DFT results

## WAu3 in Pmmm
EAM (force field) results
remark: doubtful: it relaxed to a cell whose proportions differ from the given one's by over 8%
cell volume per atom: 17 A^3/atom

## Cs2NaLiS2 in P-4m2
PET-OMat-S (machine-learned potential) results
lowest zone-center optical phonon frequency (negative if imaginary): 50.81 cm-1

## Ge2Sn3 in R3m, (0001) in-plane biaxial strain of +4.5%
LDA results
E(ε) − E(0): 38.09 meV per atom
avg. in-plane stress (+ = tension): 4.438 GPa

## BaAsF in Cmcm, (001) in-plane biaxial strain of +1%
HSEsol+SOC results
remark: doubtful
average DOS within approximately ±0.2 eV of the Fermi level: 0.159 states/eV per atom

## Ir3Li in P4/mmm
PBEsol results
basal-plane ρλ: 6.417 10⁻¹⁶ Ω m²
product of resistivity and electron mean free path along the c direction: 9.178 10⁻¹⁶ Ω m²
ν (Hill average): 0.189
vL (polycrystal): 3.717 km s⁻¹
S-wave velocity of the polycrystalline material: 2.303 km s⁻¹
θD^el: 317.4 K

## NaCl-type InAs, ε_[110] = -4.5%, uniaxial
HISS results
theoretical band gap Eg: 0.0 eV
experimental value: unstrained InAs (phase not stated): band gap 0.36 eV (direct, approximate value)

## K2GeBr4 in C2/m, +0.5% biaxial strain in the (001) plane
LDA results
cell volume per atom: 29 A^3/atom

## In2PdClBr3 in Amm2
BLYP results
cell volume per atom: 38 A^3/atom